Formula  Symmetry  Case  Theory  Remark  Result  measured
Cd2Ge2AsP3  C2, #5  (201) surface plane  r2SCAN  on (201), C next to Ge, H to Ge and P  dissociation barrier of adsorbed CH4 (r2SCAN) 1.66 eV; activation barrier Ea for dissociative adsorption of CH4(g) calculated with the r2SCAN functional 1.526 eV; TS energy for CH4 bond scission calculated with the r2SCAN meta-GGA 1.53 eV  -
SrPdSi  P213, #198  -  r2SCAN  -  heat of formation -0.8 eV per atom  -
BiIn3S4  Cc  F on S's site  a hydrogen-like model (on r2SCAN+rVV10's band mass)  a hydrogen-like estimate  distance of the deepest charge transition level from the closer band edge, calculated with HSE06 0.01 eV; HSE06 depth of the F donor level below the CBM 0.01 eV  -
CrHfTe4  P2/m, #10  scheme: MBD-FI, parts: layers  HSE06+MBD-FI (on r2SCAN+rVV10's structures)  -  E_exf (HSE06+MBD-FI) 18.44 meV/Å^2  -
La16ZnNi7Ir8O48  P-1  -  r2SCAN+U  -  incompressibility 172 GPa  -
ScVO3  Ibca, #73  element: Li  r2SCAN+U  -  mean lithium binding energy at interstitial sites 0.06 eV; average Li intercalation voltage 0.06 V; volume increase of the Li-filled structure relative to the unfilled host 1.6 %; inserted Li per f.u. 0.12; decomposition energy after filling with lithium (negative if stable) 51 meV per atom  -
ordered Hg0.25Zn0.75O  Pmn21, #31  -  r2SCANh  -  calculated energy band gap 0.9 eV  -
Ba2ThO4  Pbca, #61  -  r2SCAN  -  V/N 20 A^3/atom  -
GdBiTe3  R-3m, #166  -  r2SCAN+rVV10  -  largest local moment 7.04 μ_B; saturation magnetisation μ_0M_s 0.00 T; energy of the lowest non-ferromagnetic order relative to the ferromagnetic state -2 meV per magnetic atom  -
La3Hg  P63/mmc, #194  -  r2SCAN  the magnetic order is undecided  largest local moment 0.13 μ_B; saturation magnetisation μ_0M_s 0.06 T; absolute value of the spin polarization at EF 22 %; energy of the lowest non-ferromagnetic order relative to the ferromagnetic state 2 meV per magnetic atom  -
Heusler Fe2VGa  -  -  LDA  -  net spin moment 0.0 μ_B/atom  -
UGe3  Pm-3m, #221  NM calculation  r2SCAN  -  heat of formation -0.3 eV per atom  UGe3 (Pm-3m): formation enthalpy -25.5 kcal/mol, or -0.276 eV/atom (298 K)
Ga3Tc(NO2)4(NO3)16  I-4, #82  (100) surface plane  r2SCAN+rVV10  perhaps lowered by a distortion  γ_surf 0.2 J/m²  -
HfFeSi  Pnma  -  r2SCAN  -  elongation of the equilibrium morphology 1.05; flatness of the Wulff construction 1.029; fractional area of the dominant set of symmetry-equivalent faces on the Wulff polyhedron 35 %; mean specific surface energy of the Wulff polyhedron 2.34 J/m²; formation energy of a 5 nm nanoparticle -0.411 eV per atom; Wadell sphericity of the Wulff polyhedron 0.95  -
Mg5Tc2  I4/mmm, #139  -  r2SCAN  -  net spin moment 0.0 μ_B/atom  -
Sr2ScTaO6  P21/c  -  r2SCAN  -  net spin moment 0.0 μ_B/atom  -